Simulation summary

compound	symmetry	system	functional	remark	net spin magnetisation per cell [μB]	largest local magnetic moment (spin contribution) [μB]
ordered GeS₀.₂₅Se₀.₇₅	-	I on the S site (I_S) in a sheet, 1 in 4	MS2	doubtful	0.494	0.072
wurtzite gallium monophosphide	-	neutral Ga vacancy (V_Ga), 36-atom cell	revPBE+D3(BJ)	-	1	0.310
HgCd₅S₃Te₃	P3m1	As on the Te site (As_Te) (site 2 of 3), 1 in 9	r²SCAN	doubtful	0.311	0.049
ReSTe	I4̄m2	neutral S vacancy (V_S), 24-atom cell	GGA-PBE	doubtful	0.309	0.250